{"compound": "CsKCd2Cl6", "space_group": "No. 225", "method": "revPBE+D3(BJ)", "remark": "doubtful: the cell and its end members may not have kept one structure", "ΔE_mix vs. Pm-3m CsCdCl3 and Pm-3m KCdCl3 [meV/atom]": 1.180}